Computed values

r²SCAN gives Pt5MnSi in P4/mmm a mass per unit volume of 16.48 g/cm3, an energy above the lowest-energy combination of other phases of 8 meV per atom, a cohesive energy of the solid of 5.81 eV/atom and an electronic density of states at the Fermi level N(E_F) of 0.55 per eV per atom.